Computed values

When CdHgZn4Se2Te4 (P2) is calculated with PBEsol (remark: doubtful: the cell and its end members may not have kept one structure), the formation energy referenced to the P2 phases of CdZn2SeTe2 and HgZn2SeTe2 is 0.261 meV per atom.